amorphous InGaZnO4 (cooled at 3 K/ps), Ga atom (bonded to 4 O; 3.02 Å from the defect) at interstitial H (charge -1; as H on metal; nearest metals Zn at 1.7 Å, Ga at 1.8 Å, Ga at 3.0 Å, Zn at 3.3 Å and Ga at 3.3 Å)
functional: r2SCAN meta-GGA
remark: not checked against measurements; a learned potential made the glass; usually not the lowest form at this charge; includes a lasting rearrangement of the glass; without the cell's charged background, about 0.2 eV higher per unit of positive charge; with the core hole its sign may differ
initial-state chemical shift of the Ga 1s binding energy from its mean in the defect-free film: 0.19 eV
initial-state ΔBE(Ga 1s) vs. the same atom without the defect: 0.01 eV